Q: What does r2SCAN-D4//ωB97X-D3(BJ) give for Br⁻ formation from gaseous GeHBr by electron-induced ion-pair dissociation, leaving GeH⁺ (remark: not checked against measurements)?
A: The thermodynamic threshold (T = 0 K) is 8.21 eV.

Q: What does r2SCAN + Landauer transport give for B replacing Si at a (101) twin boundary in NiSi (MnP-type) (1.98 solute atoms per nm²) (remark: this method missed its lab check on pure metals' clean boundaries; a lower structure may exist; may not be converged)?
A: The Δγ_GB (specific resistance change from the clean GB) is 0.3 fΩ m², the area-specific resistance is 1.98 fΩ m², the average reflection probability R is 55.3 % and the Landauer–Büttiker conductance per unit area is 0.2795 ×10¹⁵ S/m².

Q: What does BEEF-vdW on rescaled rev-vdW-DF2 geometries give for B in place of one Nb atom 0.7 Å below the Si-terminated NbSi2(10-12) surface (B relaxes off the site) (remark: the same calculation in rev-vdW-DF2 missed its lab check on pure metals; metastable, as the impurity lies over 1 eV lower away from the site; reference state: metastable, as the impurity lies lower away from the site)?
A: The E_segr from a like site at 4.1 Å depth to this site (negative if exothermic) is -1.76 eV.

Task: estimate the r²SCAN result for a Si dangling bond (backed by two Si and one Ge, a centre of the Pb family) near the interface of SiO2/Si0.5Ge0.5(001) interface with the Si0.5Ge0.5 strained to Si (0.9 Å into the Si0.5Ge0.5 from interface 1) (remark: one site in one model; shallow levels aren't counted).
Answer: energetically favoured charge state with E_F at the top of the Si0.5Ge0.5 valence band 0.00 e and lowest-energy charge state with the Fermi level at the Si0.5Ge0.5 CBM -1 e

Task: estimate the harmonic transition-state theory on optB88-vdW//rev-vdW-DF2 result for the reaction SiH4* → SiH3* + H* on Mo/Si-terminated tetragonal MoSi2(110) (remark: the same calculation in rev-vdW-DF2 missed its lab check on barriers).
Answer: base-10 logarithm of the forward reaction rate constant in s⁻¹ at 200 °C 12.8, base-10 logarithm of the forward reaction rate constant in s⁻¹ at 300 °C 12.9, base-10 logarithm of the forward reaction rate constant in s⁻¹ at 400 °C 12.9, log10 of the reverse reaction rate per site in s⁻¹ at unit coverages and 300 °C 12.3 and log10 of the reactive sticking probability at 300 °C 0.0

Task: estimate the r2SCAN+rVV10 result for the reaction SiH3CH3(g) → SiH3* + CH3* (dissociative adsorption) at neighbouring atoms of two dimers in one row (bare Ge and bare Ge) on H/Si(001)-(2×1), H-covered everywhere but the reaction site (2.36 nm² cell).
Answer: d(Si–Ge) at the TS (bond formed) 2.81 Å, d(C–Ge) at the TS (bond formed) 2.36 Å, TS bond length of the Si–C bond that is cleaved 2.06 Å and lower bound on the imaginary frequency of the transition state 331 cm^-1

Q: What does LDA give for monoclinic (P21/c) ZrO2 with La on 3.12% of the cation sites, Al on 3.12% of the cation sites and compensating vacancies on 1.56% of the O sites (stress-free, one quasi-random Zr30LaAlO63 cell) (remark: not checked against measurements)?
A: The calculated band gap E_g (counting any defect levels) is 3.31 eV.

Task: estimate the HSE06-D3(BJ)//r2SCAN+rVV10 result for the reaction O-H* + HfCl4 → O-HfCl3* + HCl at a full inhibitor layer of acetylacetone (enol) (bound by Hacac + OH* → C5H7O2* + H2O; 2.8 per nm²) on OH-covered wurtzite CoO(0001) (5.7 bridging OH/nm²) as a model for the native oxide on Co (1.40 nm² cell) (remark: not checked against measurements; from a constrained structure, not a true saddle; the products lie above the transition state).
Answer: E_TS relative to the separated reactants -1.60 eV and increase in TS energy caused by the inhibitor, relative to the uninhibited surface, each at its best site 1.11 eV

Q: What does transition-state theory on HSE06-D3(BJ)//r2SCAN+rVV10 give for the reaction O-H* + HfCp2Me2 → O-Hf(C5H5)Me2* + CpH (HfCp2Me2 = bis(cyclopentadienyl)dimethylhafnium) at a full inhibitor layer of trimethoxy(propyl)silane (bound by Si(nPr)(OMe)3 + H* → SiC5H13O2* + CH4O; 2.5 per nm²), less one molecule per cell, on a-HfO2 (6.7 OH/nm²) (1.19 nm² cell, gas at 10 Pa) (remark: not checked against measurements; from a constrained structure, not a true saddle; one patch of a glass that a learned potential made; with estimated vibrations)?
A: The log k (base 10, k in s⁻¹) for the surface reaction from the adsorbed state at 250 °C is -17.6.

Q: What does PBEsol (partly with r2SCAN force constants) + T-matrix and Boltzmann transport give for an Y substitutional on Ga in ZnInGaO4 (R3m, No. 160) (ordered model, neutral, averaged over directions) (remark: the same calculation in r2SCAN missed its lab check; the real, disordered material conducts heat much less well)?
A: The concentration of defects at which the phonon thermal conductivity at 300 K falls by 10% is 1.1e+20 per cm³.

Q: What does BEEF-vdW on rev-vdW-DF2 geometries give for an ordered monolayer of the thiol C11H24S (R-SH → RS* + H*, R = undecyl, H* on a surface anion) on bare anatase TiO2(101) (5.17 molecules per nm², 2 per cell) (remark: this kind of calculation missed its lab check; such changes were mostly too negative; protons moved, so the layer isn't quite the equation's product)?
A: The ΔΦ (vacuum level shift, no band bending) is -1.36 eV.

Q: What does HSE give for oxygen vacancy in amorphous In–Ga–Zn–O (In:Ga:Zn = 2:1:2) (mean over sites) (remark: a learned potential made the glass; probably too shallow; leaves out levels buried in the valence band, so may be too shallow; some of its traps are shallow in r2SCAN, and may ionise in a larger cell)?
A: The ε_def − E_CBM (occupied Kohn-Sham level), q = 0 is -1.18 eV.

Task: estimate the HSE06 ΔSCF on r2SCAN geometries result for an O atom (neighbours Zn at 2.00 Å (which has 4 O), Zn at 2.00 Å (4 O), Ga at 2.09 Å (5 O), In at 2.16 Å (6 O)) in non-crystalline In–Ga–Zn oxide with [In]:[Ga]:[Zn] = 3:1:2 (defect-free, quenched sample 1) (remark: not checked against measurements; a learned potential made the glass).
Answer: ΔBE(O 1s) relative to the O mean in the defect-free film -0.18 eV

Q: What does RPBE on rescaled r2SCAN geometries give for interstitial I in Rh (Fm-3m) (another low site, I takes a site of Rh and pushes that atom out, I next to 9 Rh, host Rh displaced off the lattice sites, 0.56 Å from the nearest ideal Rh site) (remark: not checked against measurements; the small cell strains the interstitial, raising its energy)?
A: The E − E_ref (no ZPE, ref. = most stable site in r2SCAN, with I adjacent to 6 Rh) is 0.05 eV.

Q: What does scalar-relativistic CCSD(T) give for a single gas-phase pair of neutral Sc and Nb atoms (lowest electronic state found, relative to the separate atoms) (remark: not checked against measurements)?
A: The E_int at R = 1.5 Å is 9.210 eV, the E_int at R = 1.6 Å is 4.501 eV and the E_int at R = 1.8 Å is 0.109 eV.

Q: What does r2SCAN+rVV10//rev-vdW-DF2 give for HCN on Cu(111) (remark: the same calculation in rev-vdW-DF2 missed its lab check)?
A: The surface binding energy of the adsorbate, E_b (negative if bound) is -0.53 eV and the formation energy relative to CH4(g), NH3(g) and H2(g) is 3.06 eV.

Q: What does ωB97M-V//ωB97X-D3(BJ) give for the gas-phase dissociation MoMeCl⁺ → MoMe + Cl⁺ (remark: not checked against measurements)?
A: The 0 K dissociation energy is 9.11 eV.

Task: estimate the ωB97M-V//r2SCAN+rVV10 result for Ti(OMe)4 adsorbed on Si(100)-(2×1), with one Cl on each dimer atom (coverage 0.85 per nm², reacted: TiC4H12O4Cl (with Cl from the surface, on Si)) (remark: not checked against measurements; counts from the monomer, though the vapour can be largely dimers; other products may be lower).
Answer: energy change on reactive adsorption of the gas-phase molecule (negative if exothermic) -1.04 eV

Q: What does LAK on r2SCAN geometries give for an In atom (bonded to 5 O and 1 H; to 5 O without the defect; 2.03 Å from the defect) at interstitial H (charge -1; as H on metal; nearest metals Zn at 1.6 Å, In at 2.0 Å, In at 3.3 Å, Ga at 3.4 Å and In at 3.6 Å) in non-crystalline In–Ga–Zn oxide with [In]:[Ga]:[Zn] = 2:2:1 (remark: such values missed their lab check, which had only other elements; a learned potential made the glass; usually not the lowest form at this charge; includes a lasting rearrangement of the glass)?
A: The ¹¹⁵In nuclear quadrupole coupling constant (C_Q) is -186 MHz.

Task: estimate the transition-state theory on ωB97M-V//r2SCAN+rVV10 result for bis(ethylcyclopentadienyl)ruthenium adsorbed on a full inhibitor layer of bis(dimethylamino)dimethylsilane (bound by SiMe2(NMe2)2 + H* → SiC4H12N* + C2H7N; 1.8 per nm²), less one molecule per cell, on amorphous Al2O3 with 7.2 OH per nm² (1.11 nm² cell, gas at 10 Pa) (remark: not checked against measurements; one patch of a glass that a learned potential made; the slab has a lower form; with estimated vibrations).
Answer: log10 of the equilibrium fractional coverage of the molecular (non-dissociated) precursor state at 250 °C, ignoring its reactions -2.6

Task: estimate the r²SCAN result for an O atom (bonded to 2 In and 1 Ga at 1.84 to 2.20 Å) in non-crystalline In–Ga–Zn oxide with [In]:[Ga]:[Zn] = 4:2:3 (defect-free, quenched sample 1) (remark: such values missed their lab check; a learned potential made the glass).
Answer: C_Q (e²qQ/h) of ¹⁷O 5.43 MHz and quadrupolar asymmetry 0.21

Q: What does r2SCAN+rVV10 give for the reaction [C5H7O2]* + Mo(CO)6 → [C5H7O2]Mo(CO)5* + CO at a full inhibitor layer of acetylacetone (enol) (bound by Hacac + NH2* → C5H7O2* + NH3; 3.4 per nm²), less one molecule per cell, on a-Si3N4 surface bearing 4.3 NH2 groups and 4.3 NH groups per nm² (1.16 nm² cell) (remark: an unconfirmed saddle; one patch of a glass that a learned potential made; the slab has a lower form)?
A: The Bader net atomic charge of the reacting O at the saddle point is -1.21 e, the Bader net atomic charge of the reacting Mo at the saddle point is 1.50 e and the Bader net atomic charge of the reacting C at the saddle point is 1.12 e.

Q: What does B2GP-PLYP-D3(BJ)//ωB97X-D3(BJ) give for the InF2⁺ + Br + 2e⁻ channel in electron ionization of gaseous InF2Br (remark: not checked against measurements)?
A: The thermodynamic threshold (T = 0 K) is 12.16 eV.

Q: What does PBEsol on rescaled r2SCAN geometries give for a free-standing 3.03 nm thick (111) film of IrAl (Pm-3m) (35 atomic layers, both faces Al-terminated) (remark: this method missed its lab check on elements' work functions)?
A: The workfunction ϕ is 4.76 eV.

Task: estimate the HSE result for a vacancy of O in cubic Y2O3 (Ia-3) (in its lowest form at each charge) (remark: not checked against measurements).
Answer: defect relaxation volume in charge state +1 at E_F = E_VBM 0.9 Å3 and charge-state +1 relaxation volume, Fermi level pinned to the conduction band edge 5.6 Å3

Q: What does harmonic transition-state theory on optB88-vdW//rev-vdW-DF2 give for the reaction Mo(acac)* + H* → Mo* + Hacac* on Mo(110) (Hacac: acetylacetone (enol), acac: acetylacetonate) (remark: the same calculation in rev-vdW-DF2 missed its lab check on barriers; the barrier may be far too high, as the path may not begin at the reactant's lowest pose; only an estimate, as no saddle converged)?
A: The base-10 logarithm of the per-site forward rate constant in s⁻¹ at 200 °C and unit coverages is -3.9, the base-10 logarithm of the per-site forward rate constant in s⁻¹ at 300 °C and unit coverages is -1.1, the base-10 logarithm of the per-site forward rate constant in s⁻¹ at 400 °C and unit coverages is 0.9 and the log10 of the reverse reaction rate per site in s⁻¹ at unit coverages and 300 °C is 10.1.

Q: What does rev-vdW-DF2 give for SiF2 adsorbed on Si-terminated TaSi2(10-12) (remark: this method missed its lab check on binding energies)?
A: The Gibbs adsorption energy within the harmonic approximation at 200 °C and 10 Pa is -0.48 eV, the Gibbs adsorption energy within the harmonic approximation at 300 °C and 10 Pa is -0.24 eV and the Gibbs adsorption energy within the harmonic approximation at 400 °C and 10 Pa is 0.01 eV.

Q: What does binary-encounter-Bethe (BEB) theory on Hartree-Fock orbitals with an ωB97M-V threshold give for gaseous Sc(SH)3 (name: tris(sulfanyl)scandium) (remark: not checked against measurements; Hartree-Fock's electronic state may differ from DFT's)?
A: The ionization rate constant K_iz for Maxwellian electrons at T_e = 2 eV is 6.2e-16 m³/s, the ionization rate constant K_iz for Maxwellian electrons at T_e = 3 eV is 4.8e-15 m³/s, the ionization rate constant K_iz for Maxwellian electrons at T_e = 5 eV is 2.8e-14 m³/s and the ionization rate constant K_iz for Maxwellian electrons at T_e = 10 eV is 1.3e-13 m³/s.

Task: estimate the r2SCAN ΔSCF on r2SCAN+rVV10 geometries result for an F atom (in FXe; bonded to Xe; accepting an H bond from O) of reacted XeF2 (split into FXe (on O) and F (on Si)) on dried amorphous SiO2 surface with strained, exposed Si and a free OH density of 1.4 nm⁻² (coverage 0.69 per nm²) (remark: not checked against measurements; one small patch, and a learned potential made the glass; the surface is metastable, as it has a lower form; other products may be lower).
Answer: ΔE_B(F 1s) relative to Xe-bonded F in XeF2 gas -1.12 eV, F 1s XPS shift due to initial-state effects, relative to Xe-bound F in XeF2 vapor -0.05 eV and F 1s BE shift due to final-state effects, referenced to F bound to Xe in XeF2 vapor -1.07 eV

Q: What does scalar-relativistic r2SCAN give for a single gas-phase pair of neutral Ne and Ag atoms (lowest electronic state found, positive if the Ag end is positive)?
A: The dipole at 0.5 Å internuclear separation is 0.02 D, the dipole at 0.6 Å internuclear separation is -0.67 D, the dipole at 0.7 Å internuclear separation is -1.72 D, the dipole at 0.8 Å internuclear separation is -2.03 D, the dipole at 0.9 Å internuclear separation is -1.88 D and the dipole at 1 Å internuclear separation is -1.54 D.

Task: estimate the rev-vdW-DF2 result for a 3-atom Cu cluster on monolayer h-BN (lowest form found, unreacted with the surface) (remark: the same calculation in r2SCAN+rVV10 missed its lab check).
Answer: energy gain per atom on clustering of isolated adatoms (positive if clustering is favorable) 1.18 eV, reaction energy for cluster(N) → cluster(N−1) + isolated adatom, all adsorbed 1.22 eV, per-atom energy with the bulk metal as zero 2.06 eV and mean adsorption energy per atom relative to free atoms (positive = exothermic) 1.54 eV

Task: estimate the r2SCAN on HSE06 geometries result for C on Si's site next to a vacancy of Si in 4H-SiC (P63mc) (4H polytype, charge -1, spin 3/2, on the hexagonal site of Si and the quasi-cubic site of Si, about Cs symmetry) (remark: such values missed their lab check; not corrected for spin contamination; values under 150 MHz may be the supercell's; D's sign means little).
Answer: ZFS parameter D (spin-spin only) 418 MHz and unsigned ZFS E value (electron spin dipolar term only) 136 MHz